Simulation summary

* Rb2CaMgSb2 (space group I4mm): PBEsol conduction-band effective mass 0.17 m0
* ScAgSi2 (space group No. 129): OFR2 E_f -0.25 eV atom⁻¹
* HgZn2Cd2STe4 (space group P1), P1 order with 50% unlike pairs: PBEsol E_f -0.37 eV atom⁻¹
* Ta2W3TiC6 (space group P4mm): PET-OMat-S (machine-learned potential) (remark: without LO-TO splitting) highest phonon wavenumber at q = 0 (without LO–TO splitting) 695 cm-1